Simulation summary

[HSE06 band edges on the r2SCAN+rVV10 line-up] a shorted capacitor of polar (Pca21) HfO2 (001) between Ti-ended TiN(111) electrodes, 8 cation planes thick, rock-salt TiN strained to fit the film, abrupt single-domain model, polarization counted from cubic fluorite, with 1/2 O removed for each outermost cation at its top interface, polarized toward the top interface (remark: this method missed its lab check; electrons in the film probably pin an interface's barrier): electron barrier (interface that the polarization points away from) = 1.43 eV, electron barrier (interface that the polarization points toward) = 0.77 eV, hole barrier (interface that the polarization points away from) = 4.67 eV, hole barrier (interface that the polarization points toward) = 5.33 eV
[PBEsol on r2SCAN+rVV10 geometries] short-circuited TiC(001)/PbZr₀.₅Ti₀.₅O₃(001)/TiC(001) heterostructure with PbZr₀.₅Ti₀.₅O₃ in the tetragonal P4mm phase, 16 cation planes thick, ending in (Zr,Ti)O2 below and PbO above, ordered alloy, rock-salt TiC strained to fit the film, abrupt single-domain model, polarized toward the top interface (remark: the same calculation in HSE06 missed its lab check; the electrode is strained by up to 7.7%; carriers spilled into the film in r2SCAN+rVV10, so barriers and fields reflect a pinned band edge, not the interface): electron barrier (interface that the polarization points away from) = 0.78 eV, electron barrier (interface that the polarization points toward) = -0.20 eV, hole barrier (interface that the polarization points away from) = 1.63 eV, hole barrier (interface that the polarization points toward) = 2.61 eV
[HSE06 band edges on the r2SCAN+rVV10 line-up] short-circuited TiN(111)/Hf₀.₅Zr₀.₅O₂(001)/TiN(111) capacitor with a polar Pca2_1 film and Ti-terminated electrodes, 8 cation planes thick, ordered alloy, rock-salt TiN strained to the film, abrupt single-domain model, polarization relative to cubic fluorite, 1/6 O removed per outermost cation at the top interface, polarized away from the top interface (remark: this method missed its lab check; the film became distorted at an interface): electron barrier (interface that the polarization points toward) = 0.80 eV
[TASK on r2SCAN+rVV10 geometries] monoclinic P21/c HfO₂ (001) film sandwiched between short-circuited Pt(110) electrodes, 8 cation monolayers, lattice of the polar phase, twofold axis a pointing along the polar phase's long axis, fcc Pt pseudomorphically strained to the film, abrupt interfaces, one domain (remark: the same calculation in HSE06 missed its lab check; the electrode is strained by up to 6.2%; an electrode reconstructed): electron barrier (mean of both interfaces) = 2.80 eV, hole barrier (mean of both interfaces) = 2.68 eV